Simulation summary

Calculations on Si-precovered Rh(211) (3.7 Si per nm²) with adsorbed SiH₃ (simulation cell of 1.07 nm² in the surface plane) with r²SCAN+rVV10//rev-vdW-DF2 (remark: the same calculation in rev-vdW-DF2 missed its lab check on clean surfaces; an adsorbed state may be short-lived; the slab's lower magnetic state isn't used) yield an energy of formation from SiH₄(g) and H₂(g) of -2.79 eV.
Calculations on CH2CH2I adsorbed on Ir(111) precovered with 11.6 F per nm² (1.03 nm² cell) with optB88-vdW//rev-vdW-DF2 (remark: the same calculation in rev-vdW-DF2 missed its lab check on clean surfaces) yield an energy of formation from CH₄(g), HI(g) and H₂(g) of -0.74 eV and a shift in adsorption energy vs. the clean surface (positive if weaker) of -1.14 eV.
Calculations on HCOO on Ru(101̄5) in the presence of preadsorbed acac (1.8 ligands/nm²) (1.69 nm² cell, acac: acetylacetonate) with RPBE//rev-vdW-DF2 (remark: the same calculation in rev-vdW-DF2 missed its lab check on clean surfaces) yield an energy of formation from H₂O(g), CH₄(g) and H₂(g) of 0.97 eV.